Within r2SCAN meta-GGA, HfNiSi (space group P-62m) is found to have a V/N of 14.5 Å³ per atom.
Within r2SCAN+rVV10, SnPb3 (space group No. 176) is found to have a V/N of 29.5 Å³ per atom.
Within r2SCAN+rVV10, In5AsSe6 (space group No. 5) is found to have a V/N of 28.9 Å³ per atom.
Cd4Se3S (space group No. 186) was studied in r2SCAN meta-GGA, where its shear modulus equals 15 GPa and its modulus of elasticity equals 42 GPa.
Ge11S14 (space group No. 38) was studied in HSE06 hybrid DFT, where its computed smallest direct gap equals 1.79 eV and its computed electronic band gap Eg with SOC included equals 1.62 eV.
The (201) surface of LuS2 (space group Pnma) was studied in r2SCAN+rVV10, where its ionization energy equals 4.82 eV.
Within HSEsol, SrAs2Te8Se2 (space group C2221) is found to have a computed smallest direct gap of 0.93 eV, a computed electronic band gap Eg with SOC included of 0.65 eV, a density of 5.61 g/cm^3 and a formation energy with respect to competing phases of 141 meV per atom.
Cs4Te3SeS2 (space group No. 2) was studied in r2SCAN meta-GGA, where its r2SCAN electronic dielectric constant equals 5.91.
Within r2SCAN meta-GGA, AlNb2B6 (space group No. 191) is found to have a 300 K resistivity of 8-nm-wide square nanowires calculated with the r²SCAN functional of 25.8 micro-ohm cm.
chalcopyrite MgSiN2 (space group I-42d) was studied in r2SCAN+rVV10, where its formation enthalpy equals -1.40 eV/atom.
Within Boltzmann transport at a constant relaxation time (r2SCAN's bands fitted to HSE06's, with spin-orbit coupling), P4Se3 (space group No. 62) is found to have a hole conductivity effective mass at p = 10²¹ cm⁻³ and 600 K of 3.48 mₑ, a CRTA Seebeck coefficient α at a p-type doping level of 10²¹ cm⁻³ and 600 K of 108 μV/K, a best-to-worst-axis S²σ ratio at 600 K, at the electron concentration that maximises the best-axis S²σ of 3.0, a p-type power factor anisotropy at 600 K (best-axis peak over worst-axis value at the same doping) of 4.8, an n-type Fermi surface complexity factor Nv*K* (10²¹ cm⁻³, 600 K) of 0.5 and a Fermi surface complexity factor at a hole concentration of 10²¹ cm⁻³ and 600 K of 0.4.
OF (space group C2) was studied in HSE06 hybrid DFT, where its computed smallest direct gap equals 4.49 eV.
Within r2SCAN meta-GGA, AgLiF4 (space group No. 15) is found to have a shear modulus of 22 GPa and a modulus of elasticity of 56 GPa.
Be4PtPd (space group No. 22) was studied in r2SCAN meta-GGA, where its V/N equals 10.3 Å³ per atom.
Ce3La7Ca3N13 (space group No. 146) was studied in r2SCAN meta-GGA, where its density equals 6.25 g/cm^3, its formation energy with respect to competing phases equals 24 meV per atom and its cohesive energy per atom equals 5.65 eV/atom.
AlAgGeO4 (space group No. 82) was studied in r2SCAN+rVV10, where its density equals 4.61 g/cm^3, its formation energy with respect to competing phases equals 99 meV per atom and its cohesive energy per atom equals 5.18 eV/atom.
BeHf2B3 (space group No. 187) was studied in r2SCAN meta-GGA, where its net magnetization equals 0.00 μ_B/atom.
CoMoP (space group No. 62) was studied in r2SCAN, from the Fermi surface, where its mean plasma energy ħω_p equals 2.26 eV.
Within HSE06 with spin-orbit coupling where it matters, averaged at 300 K, over all directions, BaTl2Te2 (space group No. 166) is found to have an average hole effective mass (HSE06) of 0.31 mₑ.
CaAg2O4 (space group I41/a) was studied in r2SCAN meta-GGA, where its V/N equals 12.7 Å³ per atom.
Lu2PdSi3 (space group C2221) was studied in r2SCAN meta-GGA, where its average screening contribution to the Pd 3d5/2 shift equals 0.83 eV.
ThNa2Br6 (space group No. 58) was studied in r2SCAN+rVV10, where its formation enthalpy equals -1.88 eV/atom.
TiY2S5 (space group No. 55) was studied in rev-vdW-DF2, where its net magnetization equals 0.00 μ_B/atom.
Hf4Si3AsTe4 (space group No. 11) was studied in r2SCAN meta-GGA, where its bulk elastic modulus equals 40 GPa.
Within r2SCAN+rVV10, KBeP (space group Pnma) (temperature: 300) is found to have a c-axis lattice thermal conductivity at 300 K from the Boltzmann transport equation with r2SCAN of 1.44 W/mK.
WSi2O7 (space group No. 205) was studied in r2SCAN meta-GGA, where its bulk elastic modulus equals 145 GPa.
PtAl2Te4 (space group I4/m) was studied in HSE06+D3, where its V/N equals 26.8 Å³ per atom.
LaSr2Si5 (space group No. 63) was studied in r2SCAN+rVV10, for the best-conducting or the mean polarisation (remark: above a zero of ε1 at 2.26 eV that is too damped to count), where its lowest plasmon energy for the most conductive or the average polarisation equals 13.53 eV.
Within r2SCAN+rVV10, VPS3 (space group No. 12) is found to have a formation enthalpy of -0.80 eV/atom.
Within r2SCAN meta-GGA, MnNdB4 (space group No. 55) is found to have a shear modulus of 168 GPa and a modulus of elasticity of 379 GPa.
Within r2SCAN+rVV10, HgTe5 (space group No. 154) is found to have a formation enthalpy of -0.04 eV/atom.
Ga4AsP3 (space group P-43m) was studied in r2SCAN meta-GGA, where its net magnetization equals 0.00 μ_B/atom.